{"formula": "LaAu4", "sg": "I4/mmm", "xc": "vdW-DF-C09", "volume per atom [Å³ per atom]": 21.1}